BEEF-vdW on rev-vdW-DF2 geometries gives an ordered monolayer of the phosphonic acid C8H19O3P (R-PO(OH)2 → RPO3H* + ½ H2, R = octyl) on bare Ru(10-10) (4.36 molecules per nm², 1 per cell) (remark: this kind of calculation missed its lab check; such changes were mostly too negative) a work-function modification Δϕ due to the coating of -1.36 eV. r²SCAN with half a core hole gives an O atom (neighbours Ga at 1.79 Å (which has 4 O), Ga at 1.88 Å (5 O), Ga at 1.99 Å (5 O); 1.44 Å from the defect) at an O vacancy (charge +2; the missing O was bonded to 3 Ga; nearest metals Ga at 1.6 Å, Ga at 2.1 Å, Ga at 2.2 Å, Ga at 3.1 Å and Ga at 3.3 Å) in amorphous Ga2O3 (remark: such values missed their lab check; a learned potential made the glass; includes a lasting rearrangement of the glass) a shift in the O K-edge absorption threshold with respect to the same atom without the defect of 0.84 eV and a ΔE_centroid (O K-edge XAS, relative to the same atom without the defect) of -0.28 eV. PBE0-D3(BJ)//ωB97X-D3(BJ) gives the gas-phase dissociative ionization e⁻ + SbH2(NHtBu) → SbH(NHtBu)⁺ + H + 2 e⁻ (remark: not checked against measurements) a minimum energy thermochemically required for the reaction at 0 K of 9.26 eV. r²SCAN predicts that an O atom (bonded to 3 Ga; 3.76 Å from the defect) at an O vacancy (charge +2; the missing O was bonded to 3 Ga; nearest metals Ga at 1.8 Å, Ga at 2.3 Å, Ga at 2.4 Å, Ga at 2.5 Å and In at 3.5 Å) in non-crystalline In-Ga oxide of metal composition In:Ga = 1:5 (remark: not checked against measurements; a learned potential made the glass; without the cell's charged background, about 0.2 eV higher per unit of positive charge; with the core hole its sign may differ) has a ΔEB(O 1s, initial state) with respect to the pristine-film O average of 0.71 eV and a ΔEB(O 1s, initial state) with respect to the same site in the defect-free cell of 0.20 eV.